Crystal & Space group & System & Method & Result \\
\hline
rhombohedral Ca$_2$Rh$_3$Sb & R$\bar{3}$m & (01$\bar{1}$2) face & r²SCAN & surface energy 1.27 J/m2 \\
tetragonal CuGa$_2$AsS$_2$ & I$\bar{4}$m2 & - & r²SCAN+rVV10 & calculated band gap 0.41 eV \\
orthorhombic Mg$_2$In$_2$O$_5$ & Cmcm & - & HSE & formation energy -2.06 eV/atom \\
CdZnP4 & P41 & (001) surface & r²SCAN & surface energy 0.55 J/m2 \\
tetragonal CrIr$_2$O$_6$ & P4$_2$/mnm & - & r²SCAN+U & magnetic moment 0.00 μB/atom \\
CdAl2O4 & Pnma & (100) surface & r²SCAN & surface energy 1.37 J/m2 \\
cubic Ir$_7$Al & Fm$\bar{3}$m & - & r²SCAN, quasi-harmonic to first order & mean linear thermal expansion at 300 K by r2SCAN 7.0 10⁻⁶/K; mean linear thermal expansion from 300 to 1000 K by r2SCAN 7.3 10⁻⁶/K; mean Grüneisen parameter at 300 K by r2SCAN 2.50; thermal pressure coefficient at 300 K by r2SCAN 7.09 MPa/K \\
rhombohedral CaZrSe$_2$ & R$\bar{3}$m & - & r²SCAN & width of the hyperbolic range of photon energy 0.76 eV; chroma C* 26; lightness L* 71; redness a* 0.00; yellowness b* 26; least plasma energy over polarisations 2.51 eV \\